DFT results

(1 0 2)-oriented tetragonal Al<sub>2</sub>BeSiN<sub>4</sub> surface (I-42m, #121) by r²SCAN+rVV10 => ionization energy 5.36 eV
(0 0 1)-oriented triclinic bismuth magnesium oxide Bi<sub>4</sub>MgO<sub>8</sub> surface (P-1, #2) by r²SCAN => ionization energy 4.80 eV
(1 1 0)-oriented tetragonal silver zinc indium telluride AgZnInTe<sub>3</sub> surface (I-42d, #122) by r²SCAN+rVV10 => ionization energy 5.34 eV
(0001)-oriented trigonal Bi<sub>4</sub>As<sub>2</sub>Te<sub>3</sub> surface (P-3m1, #164) by r²SCAN+rVV10 => ionization energy 5.26 eV
witherite (BaCO<sub>3</sub>) (Pnma, #62), (1 0 1) facet by r²SCAN+rVV10 => ionization energy 5.25 eV
Cu2MgO4 (I41/amd), (001) surface by r²SCAN => ionization energy 5.79 eV
(1 1 0)-oriented cubic cesium rubidium yttrium fluoride Cs<sub>2</sub>RbYF<sub>6</sub> surface (Fm-3m, #225) by r²SCAN => ionization energy 7.51 eV
hexagonal Gd2O2S (P-3m1), (01-11) surface by r²SCAN+rVV10 => ionization energy 5.34 eV
(0 1 0)-oriented orthorhombic zinc tantalum nitride Zn<sub>2</sub>TaN<sub>3</sub> surface (Pmc2<sub>1</sub>, #26) by r²SCAN+rVV10 => ionization energy 4.89 eV
(0 1 0)-oriented orthorhombic thallium copper zirconium sulfide TlCuZrS<sub>3</sub> surface (Cmcm, #63) by r²SCAN+rVV10 => ionization energy 4.06 eV
(1 1 0)-oriented orthorhombic copper cadmium aluminum sulfide CuCdAlS<sub>3</sub> surface (C222<sub>1</sub>, #20) by r²SCAN => ionization energy 5.33 eV
(1 0 0)-oriented monoclinic NaCuSO<sub>4</sub>F surface (C2/c, #15) by r²SCAN+U => ionization energy 7.74 eV
(1 1 0)-oriented cubic lithium calcium antimonide LiCaSb surface (F-43m, #216) by r²SCAN+rVV10 => ionization energy 2.69 eV
(0 0 1)-oriented triclinic cobalt tantalum selenide Co<sub>3</sub>Ta<sub>4</sub>Se<sub>12</sub> surface (P-1, #2) by r²SCAN+rVV10 => ionization energy 5.73 eV
(0 0 1)-oriented stannite-type HgCu<sub>2</sub>GeTe<sub>4</sub> surface by r²SCAN => ionization energy 4.77 eV
(1 0 1)-oriented orthorhombic thulium sulfide Tm<sub>2</sub>S<sub>3</sub> surface (Pnma, #62) by r²SCAN+rVV10 (remark: 4f levels left out) => ionization energy 6.44 eV